Crystal & Case & Method & Remark & Shortest Co-Al distance from the solute [angstrom] & Shortest Co-Sc distance from the solute [angstrom] & Hirshfeld spin moment of the Co solute [μB] & Atomic volume of the Co solute (Voronoi) [Å^3] \\
\hline
Co replacing Al at the coincidence heterointerface of Al$_3$Sc(111) and the Ta-terminated (0001) face of WC-prototype TaN & lowest-energy site, one solute atom per 0.87 nm², 1:4 surface unit cell match, twist angle 0°, TaN strain -1.6% and -1.6% & r²SCAN & an idealized interface, with no sites tried inside the TaN & 2.71 & 2.85 & 1.63 & 16.3 \\